Simulation summary

Formula & Symmetry & Method & Heat of formation [eV/atom] \\
\hline
monoclinic Ag$_{2}$ZnSiSe$_{2}$S$_{2}$ & C2 & GGA-PBEsol & -0.43 \\